Calculated properties

DD-RSH-CAM gives Bi_Mg in MgO2Zn (Pmc2_1, orthorhombic) (alloy with ordered site occupancies) a distance from the Bi atom to its nearest neighbour, O (charge +1) of 2.17 Å and a displacement of the Bi atom from the lattice site (charge +1) of 0.04 Å.